Computed values

1. kesterite-type ZnCu2GeTe4: HSE12s (remark: doubtful) calculated maximum bandgap in the neighbourhood of the Fermi energy 0.598 eV
2. Ni7Co (space group Fm-3m): DFT-PBEsol unit-cell edge length a 6.928 Å
3. Y2NCl3 (space group Pbcn), S substituting for Cl (3-fold site), 1 in 12: DFT (r2SCAN) energy of substitution 2.9 eV
4. (1 0 0) ordered Ba0.5Sr0.5MgBi2 surface (space group I4mm), thickness t = 4.6 Å: hybrid DFT (HSE06) valence band maximum below the vacuum level 4.3 eV
5. MoCuO4-III: DFT (LDA) (remark: not the ground state) calculated VBM–CBM gap 0.3 eV
6. (0 1 0) ReMn3O6 surface (space group P21/c), thickness t = 10.5 Å: DFT-PBEsol (remark: not the ground state; doubtful: the cell isn't fully relaxed) specific surface energy 0.8 J m-2
7. Pt9MnSc2 (space group P4/mmm), Mn_Sc^{×} defect, 24-atom supercell: hybrid DFT (HSE06) total spin moment m_s of the cell 16.15 Bohr magnetons, maximum site-projected spin moment 4.386 Bohr magnetons
8. Ba3SSe2 (space group C2/c), As_S defect, sublattice concentration 1/6: DFT-PBEsol total spin moment m_s of the cell 1 Bohr magnetons
9. (11-20) InHgPSe surface (space group R3m), thickness t = 12.6 Å: BEEF-vdW valence band maximum below the vacuum level 5.6 eV
10. ordered Zr0.5Ti0.5Se2 (space group P2/m), W_Zr defect, sublattice concentration 1/4: r²SCAN+rVV10 unit-cell edge length a 6.139 Å, cell length b 3.609 Å, c-axis lattice parameter 6.249 Å, mean dopant-site bond length (CN = 6) 2.554 Å, volume change per atom -3.200 %
11. V7Ge (space group Pm-3), Si_Ge defect, sublattice concentration 1/4: DFT-PBEsol DOS within ~0.4 eV of E_F 1.022 states/eV per atom
12. NaCN4H3O (space group Pmma), P substituting for C, 1 in 4: DFT (LDA) total spin moment m_s of the cell 1 Bohr magnetons, maximum site-projected spin moment 0.243 Bohr magnetons
13. (0 1 0) ZrSb surface (space group Cmcm), thickness t = 15.6 Å: hybrid DFT (HSE06) work function φ 4.6 eV
14. CoAg2Cu3 (space group P-3m1): DFT (r2SCAN) DOS within ~0.2 eV of E_F 0.412 states/eV per atom, spin polarization near E_F -34.77 %, maximum site-projected spin moment 2.030 Bohr magnetons
15. Ni2PdCo2 (space group R-3m): DFT (r2SCAN) DOS within ~0.2 eV of E_F 1.076 states/eV per atom, spin polarization near E_F -72.12 %, maximum site-projected spin moment 1.989 Bohr magnetons
16. (1 0 0) SnNi2Pu2 surface (space group P4/mbm), thickness t = 7.0 Å: hybrid DFT (HSE06) (remark: not the ground state) total magnetic moment per atom 2.1 μB/atom
17. α-SrSiO3 (space group C2/c), Cu substituting for Si (site 2 of 2), 1 in 6: DFT-PBEsol energy of substitution 9.7 eV
18. In6NPSb4 (space group Pmm2), neutral In vacancy (next to 2 N), 24-atom cell: DFT (r2SCAN) DOS within ~0.4 eV of E_F 0.277 states/eV per atom
19. (10-10) Cu3Co2Zr3 surface (space group P-62m), thickness t = 5.7 Å: DFT (r2SCAN) specific surface energy 2.3 J m-2
20. InGaSeTe (space group P63mc): LDA+U calculated maximum bandgap in the neighbourhood of the Fermi energy 0.416 eV, calculated HOMO-LUMO energy gap ΔE_HL 0.416 eV
21. (1 1 0) zinc blende BeO surface, thickness t = 13.4 Å: DFT (r2SCAN) conduction band minimum below the vacuum level 1.0 eV [measured: BeO (P63mc): electron affinity = 1.5 eV]
22. LaSrPSe (space group R3m), Se_P^{×} defect, 28 atoms per supercell, pure elements as reference: DFT-PBEsol (remark: doubtful) defect formation energy -1.5 eV
23. GeSiC2 (space group Ama2): hybrid DFT (HSE06) (remark: doubtful: it includes the strain energy of another functional's geometry) formation energy from the elements 0.9 eV per atom
24. Cu3SbSe4 (space group I-42m), Na substituting for Sb, 1 in 4: DFT-PBEsol energy of substitution -0.1 eV